Computed values

C on O's site in rhombohedral YOF in R-3m was studied in hybrid DFT (HSE06) (remark: further charges may be stable), where its transition level above valence band (+4/+2) equals 2.86 eV, its transition level below conduction band (+4/+2) equals 3.78 eV, its transition level above valence band (+2/+1) equals 3.32 eV, its transition level below conduction band (+2/+1) equals 3.32 eV, its transition level above valence band (+1/-1) equals 3.66 eV and its transition level below conduction band (+1/-1) equals 2.98 eV.